Computed values

| compound | symmetry | case | theory | result |
|---|---|---|---|---|
| Cu₃MoTe₄ | P4̄3m, No. 215 | - | HSE06 | lowest optical phonon at the zone centre (negative if imaginary) 53.35 cm⁻¹ |
| ordered Zr₀.₅Ti₀.₅FeIrSi | P4̄m2, No. 115 | - | PET-OMat-S (machine-learned potential) | elastic constant C44 69.38 GPa; Poisson's ratio (Hill average) 0.361; longitudinal speed of sound in a polycrystal 5.526 km/s; transverse speed of sound in a polycrystal 2.580 km/s; elastic Debye temperature 361.0 K |
| ClI₂Na₃ | Imm2, No. 44 | - | HSE06 | theoretical band gap 4.58 eV |
| AgAlO2 | I-42d | - | r²SCAN+rVV10 | formation energy -2.17 eV per atom |
| Al₂O₅Zr | Cmcm, No. 63 | - | HISS | bulk modulus 179 GPa |
| AgCdCuS₄Si | I4̄, No. 82 | - | r2SCAN | electron effective mass 0.21 electron masses |
| GeMo₃Si₅ | I4mm, No. 107 | -1% biaxial strain in the (110) plane | PBEsol | volume 13.3 Å³ per atom |
| Na2TeO4 | I4/mmm | - | LMBJ | theoretical band gap 3.26 eV |